Computed values

compound; space group; system; theory; surface energy [J/m²]
Y3Cu2; Cmmm; (010) surface, ending in half a plane of Y over Y and Cu; r2SCAN; 1.18
MnCo4Al5; P4/mmm; (101) surface, ending in CoAl over CoAl and MnAl; r2SCAN; 2.57
YPtP(0001) surface; No. 187; half a plane of Y termination above PtP; r2SCAN; 1.70
Gd2Re3B6(001) surface; No. 15; half a plane of Re termination above Gd; r2SCAN; 2.65
AgHg2BS4(110) surface; No. 31; BS termination above S; r2SCAN; 0.19
GaCrSnO6(110) surface; No. 102; O termination above 2 O; r2SCAN; 0.72
Ba2OTe(101) surface; No. 129; Te termination above Ba; r²SCAN+rVV10; 0.77
αII-VO(PO4); -; (001) surface, O termination above 4 O; r²SCAN+rVV10; 0.21
Mo2N(0001) surface; No. 194; half a plane of N termination above Mo; r2SCAN; 2.55
CaIrO4; P21; (100) surface, ending in O over O and CaIr; r2SCAN; 1.20
Sr3BCNCl2(101) surface; No. 62; half a plane of Sr termination above C, half a plane of Sr and Cl; r2SCAN; 0.57
Cr3Si; Pm-3n; (111) surface, ending in half a plane of Cr over Si; r2SCAN; 2.45